DFT results

[PET-OMat-S (machine-learned potential)] LiInTe2 in P-4m2: lowest zone-centre optic mode frequency (negative when imaginary) = 41.39 cm-1
[r2SCAN+D3(BJ)-ATM] beta-H2CdO2, uniaxially strained by -1% along [0001]: lowest zone-centre optic mode frequency (negative when imaginary) = 247.6 cm-1, relative permittivity ε_r (electronic contribution, averaged over directions) = 3.252, mean long-wavelength refractive index = 1.803, n_e − n_o = -0.158 [measured: unstrained H2CdO2 (P-3m1): refractive index = 1.802 (at 589 nm, middle principal value)]
[PET-OMAD-S (machine-learned potential)] Pb9Si in R3m: lowest zone-centre optic mode frequency (negative when imaginary) = 12.02 cm-1
[PET-OMat-S (machine-learned potential)] NiPdSi2 in P4mm: lowest zone-centre optic mode frequency (negative when imaginary) = 143.0 cm-1
[PBEsol] K4PtNiH4 in P4/mmm, -2% uniaxial strain along [110]: lowest zone-centre optic mode frequency (negative when imaginary) = 32.79 cm-1
[PET-MAD-S 1.6 (machine-learned potential)] cubic LaAlO3 in Pm-3m, +1.12% shear strain between [001] and [110]: lowest zone-centre optic mode frequency (negative when imaginary) = 148.3 cm-1
[PBEsol] Mg2GeZnO4 in P4mm: lowest zone-centre optic mode frequency (negative when imaginary) = -204.3 cm-1
[GFN1-xTB (tight binding)] W2MoReS8 in P-6m2 (remark: doubtful: it relaxed to a cell whose proportions differ from the given one's by over 8%): lowest zone-centre optic mode frequency (negative when imaginary) = 13.58 cm-1
[PBE] WN2 (tungsten dinitride) in Fd-3m, uniaxially strained by +4.5% along [001]: lowest zone-centre optic mode frequency (negative when imaginary) = 80.69 cm-1
[LDA] alpha-GeTe in R3m, +0.75% biaxial strain in the (0001) plane: lowest zone-centre optic mode frequency (negative when imaginary) = 62.20 cm-1
[MACE-MPA-0 (machine-learned potential)] La2YAlO6 in P3m1: lowest zone-centre optic mode frequency (negative when imaginary) = -186.2 cm-1
[PET-OMAD-S (machine-learned potential)] SrN2 in I4/mmm, on the lattice of CaN2: lowest zone-centre optic mode frequency (negative when imaginary) = 332.7 cm-1